{"formula": "conversion of Cl2 and In(OH)2(AsH2)(H2O) to AsH2Cl and InCl(OH)2(H2O) in an aqueous medium", "case": "1 mol dm⁻³ in pure water, undissociated forms, no explicit solvent", "xc": "ωB97M-V/SMD//B3LYP-D4", "remark": "checked against only a few measurements", "Gibbs energy of reaction at 25 °C [kJ/mol]": -260.8, "electronic energy of reaction [kJ/mol]": -257.3}
{"formula": "HCl + Sn(OH)2(CH3)(OSn(OH)3) → Sn(OH)3(CH3) + SnCl(OH)3 (in water)", "case": "1 mol dm⁻³ in pure water, undissociated forms, no explicit solvent", "xc": "LC-ωPBE-D3(BJ)/SMD//B3LYP-D4", "remark": "checked against only a few measurements", "Gibbs energy of reaction at 25 °C [kJ/mol]": -58.3}
{"formula": "the aqueous reaction HF + Zn(OH)(OSn(OH)3)(H2O)2 → SnF(OH)3 + Zn(OH)2(H2O)2", "case": "undissociated molecules at 1 mol/L in pure water, no explicit solvent", "xc": "DLPNO-CCSD(T)/CBS//B3LYP-D4 plus ωB97M-V/SMD solvation", "remark": "checked against only a few measurements; the continuum hydrates HF too weakly", "Gibbs energy of reaction at 25 °C [kJ/mol]": -21.7}
{"formula": "conversion of HF and SiF(NH2)3 to NH3 and SiF2(NH2)2 in an aqueous medium", "case": "1 mol dm⁻³ in pure water, undissociated forms, no explicit solvent", "xc": "ωB97M-V/SMD//B3LYP-D4", "remark": "checked against only a few measurements; the continuum hydrates HF too weakly", "Gibbs energy of reaction at 25 °C [kJ/mol]": -84.9, "electronic energy of reaction [kJ/mol]": -87.7}
{"formula": "HCl + Ta(O)(OH)2(NHTa(O)(OH)2) → Ta(O)(OH)2(NH2) + Ta(O)Cl(OH)2 (in water)", "case": "1 mol dm⁻³ in pure water, undissociated forms, no explicit solvent", "xc": "ωB97M-V/SMD//B3LYP-D4", "remark": "checked against only a few measurements", "Gibbs energy of reaction at 25 °C [kJ/mol]": -58.3, "electronic energy of reaction [kJ/mol]": -66.2}
{"formula": "conversion of HF and Si(OH)3(OBF2) to BF3 and Si(OH)4 in an aqueous medium", "case": "1 mol dm⁻³ in pure water, undissociated forms, no explicit solvent", "xc": "r2SCAN-D4/SMD//B3LYP-D4", "remark": "ωB97M-V favors borates' fluorination far too much, to judge by measurements; the continuum hydrates HF too weakly", "Gibbs energy of reaction at 25 °C [kJ/mol]": -15.0}
{"formula": "conversion of CH3C(O)OOH and SiHF(GeH3)2 to CH3COOH and SiHF(GeH3)(OGeH3) in an aqueous medium", "case": "1 mol dm⁻³ in pure water, undissociated forms, no explicit solvent", "xc": "r2SCAN-D4/SMD//B3LYP-D4", "remark": "checked against only a few measurements", "Gibbs energy of reaction at 25 °C [kJ/mol]": -440.4}
{"formula": "conversion of Br2 and In(OH)2(AsH2)(H2O) to AsH2Br and InBr(OH)2(H2O) in an aqueous medium", "case": "1 mol dm⁻³ in pure water, undissociated forms, no explicit solvent", "xc": "r2SCAN-D4/SMD//B3LYP-D4", "remark": "checked against only a few measurements", "Gibbs energy of reaction at 25 °C [kJ/mol]": -205.0}
{"formula": "conversion of HF and GeH(SiH3)3 to GeF(SiH3)3 and H2 in an aqueous medium", "case": "1 mol dm⁻³ in pure water, undissociated forms, no explicit solvent", "xc": "r2SCAN-D4/SMD//B3LYP-D4", "remark": "checked against only a few measurements; the continuum hydrates HF too weakly", "Gibbs energy of reaction at 25 °C [kJ/mol]": -20.0}
{"formula": "the aqueous reaction H2O + Si(OH)2(OSiH3)2 → SiH3(OH) + Si(OH)3(OSiH3)", "case": "undissociated molecules at 1 mol/L in pure water, no explicit solvent", "xc": "DLPNO-CCSD(T)/CBS//B3LYP-D4 plus ωB97M-V/SMD solvation", "remark": "checked against only a few measurements", "Gibbs energy of reaction at 25 °C [kJ/mol]": 8.4}
{"formula": "HF + Si(OH)3(OB(OH)2) → B(OH)3 + SiF(OH)3 (in water)", "case": "1 mol dm⁻³ in pure water, undissociated forms, no explicit solvent", "xc": "PBE0-D3(BJ)/SMD//B3LYP-D4", "remark": "ωB97M-V favors borates' fluorination far too much, to judge by measurements; the continuum hydrates HF too weakly", "Gibbs energy of reaction at 25 °C [kJ/mol]": -44.4}
{"formula": "the aqueous reaction H2O2 + GeH2(OH)(SiH3) → H2O + GeH2(OH)(OSiH3)", "case": "undissociated molecules at 1 mol/L in pure water, no explicit solvent", "xc": "DLPNO-CCSD(T)/CBS//B3LYP-D4 plus ωB97M-V/SMD solvation", "remark": "checked against only a few measurements", "Gibbs energy of reaction at 25 °C [kJ/mol]": -459.1}
{"formula": "conversion of HF and SiH(OH)2(NHSiH3) to SiH3(NH2) and SiHF(OH)2 in an aqueous medium", "case": "1 mol dm⁻³ in pure water, undissociated forms, no explicit solvent", "xc": "r2SCAN-D4/SMD//B3LYP-D4", "remark": "checked against only a few measurements; the continuum hydrates HF too weakly", "Gibbs energy of reaction at 25 °C [kJ/mol]": -76.9}
{"formula": "the aqueous reaction HF + GeHF(GeH3)2 → GeF2(GeH3)2 + H2", "case": "undissociated molecules at 1 mol/L in pure water, no explicit solvent", "xc": "DLPNO-CCSD(T)/CBS//B3LYP-D4 plus ωB97M-V/SMD solvation", "remark": "checked against only a few measurements; the continuum hydrates HF too weakly", "Gibbs energy of reaction at 25 °C [kJ/mol]": -39.3}
{"formula": "the aqueous reaction H3PO4 + [Al(OH)3(NH2)]⁻ → NH3 + [P(O)(OH)2(OAl(OH)3)]⁻", "case": "undissociated molecules at 1 mol/L in pure water, no explicit solvent", "xc": "DLPNO-CCSD(T)/CBS//B3LYP-D4 plus ωB97M-V/SMD solvation", "remark": "checked against only a few measurements", "Gibbs energy of reaction at 25 °C [kJ/mol]": -131.7}
{"formula": "conversion of Si(NH2)3(NHBH2) and HF to BH2(NH2) and SiF(NH2)3 in an aqueous medium", "case": "1 mol dm⁻³ in pure water, undissociated forms, no explicit solvent", "xc": "ωB97M-V/C-PCM//B3LYP-D4", "remark": "ωB97M-V favors borates' fluorination far too much, to judge by measurements", "Gibbs energy of reaction at 25 °C [kJ/mol]": -104.1}
{"formula": "aqueous reaction H2O + [SiF3(OB(OH)3)]⁻ → [B(OH)4]⁻ + SiF3(OH)", "case": "1 mol dm⁻³ in pure water, undissociated forms, no explicit solvent", "xc": "DLPNO-CCSD(T)/CBS//B3LYP-D4 plus ωB97M-V/SMD solvation", "remark": "checked against only a few measurements", "Gibbs energy of reaction at 25 °C [kJ/mol]": 27.3}
{"formula": "aqueous transformation of the reactants HF and Al(OH)2(OAlF(OH)(H2O))(H2O) into the products AlF2(OH)(H2O) and Al(OH)3(H2O)", "case": "1 mol dm⁻³ in pure water, undissociated forms, no explicit solvent", "xc": "PBE0-D3(BJ)/SMD//B3LYP-D4", "remark": "checked against only a few measurements; the continuum hydrates HF too weakly", "Gibbs energy of reaction at 25 °C [kJ/mol]": -11.6}
{"formula": "aqueous reaction H2O + H8O13Si8 (SMILES O[Si]12O[SiH]3O[SiH]4O[SiH]5O[SiH](O3)O[SiH](O[SiH](O5)O[SiH](O4)O1)O2) → H10O14Si8 (SMILES O[SiH]1O[SiH]2O[SiH]3O[SiH](O1)O[SiH]1O[SiH](O3)O[SiH](O2)O[Si](O)(O)O1)", "case": "1 mol dm⁻³ in pure water, undissociated forms, no explicit solvent", "xc": "PBE0-D3(BJ)/SMD//B3LYP-D4", "remark": "checked against only a few measurements", "Gibbs energy of reaction at 25 °C [kJ/mol]": 20.4}
{"formula": "the aqueous reaction H3PO4 + H10N6OSi4 (SMILES O[Si]12N[SiH]3N[SiH](N[SiH](N3)N1)N2) → H13N6O5PSi4 (SMILES N[SiH]1N[SiH]2N[SiH](N1)N[Si](O)(OP(=O)(O)O)N2)", "case": "undissociated molecules at 1 mol/L in pure water, no explicit solvent", "xc": "ωB97M-V/C-PCM//B3LYP-D4", "remark": "checked against only a few measurements", "Gibbs energy of reaction at 25 °C [kJ/mol]": -120.8}
{"formula": "aqueous transformation of the reactants H2O and Zn(OH)(OGa(OH)2(H2O))(H2O)2 into the products Ga(OH)3(H2O) and Zn(OH)2(H2O)2", "case": "1 mol dm⁻³ in pure water, undissociated forms, no explicit solvent", "xc": "LC-ωPBE-D3(BJ)/SMD//B3LYP-D4", "remark": "checked against only a few measurements", "Gibbs energy of reaction at 25 °C [kJ/mol]": 67.1}
{"formula": "the aqueous reaction H2O + Ti(OH)3(OTiF(OH)2) → TiF(OH)3 + Ti(OH)4", "case": "undissociated molecules at 1 mol/L in pure water, no explicit solvent", "xc": "LC-ωPBE-D3(BJ)/SMD//B3LYP-D4", "remark": "checked against only a few measurements", "Gibbs energy of reaction at 25 °C [kJ/mol]": 8.1}
{"formula": "conversion of CH3C(O)OOH and SiH2(OH)(SnH3) to CH3COOH and SiH2(OH)(OSnH3) in an aqueous medium", "case": "1 mol dm⁻³ in pure water, undissociated forms, no explicit solvent", "xc": "PBE0-D3(BJ)/SMD//B3LYP-D4", "remark": "checked against only a few measurements", "Gibbs energy of reaction at 25 °C [kJ/mol]": -436.7}
{"formula": "conversion of HF and GeH2F(GeH3) to GeH2F2 and GeH4 in an aqueous medium", "case": "1 mol dm⁻³ in pure water, undissociated forms, no explicit solvent", "xc": "PBE0-D3(BJ)/SMD//B3LYP-D4", "remark": "checked against only a few measurements; the continuum hydrates HF too weakly", "Gibbs energy of reaction at 25 °C [kJ/mol]": -27.5}